Simulation summary

| Crystal | Case | Method | Remark | Piezoelectric constant e33 [C m⁻²] | Piezoelectric constant e31 [C m⁻²] | Piezoelectric constant e32 [C m⁻²] | Piezoelectric constant e15 [C m⁻²] | Piezoelectric constant e24 [C m⁻²] |
|---|---|---|---|---|---|---|---|---|
| Pca2₁ ZrO2 with 12.5% Tb on cation sites, compensated by vacancies on 3.12% of O sites | at zero stress, single quasirandom Zr28Tb4O62 supercell without domain walls, tensor axes: 1 long axis, 3 along P (P = 0 in fluorite) | HSE06 | not checked against measurements; a more distorted form of the stress-free polar phase is lower | -0.80 | -0.73 | -1.08 | -0.05 | 0.72 |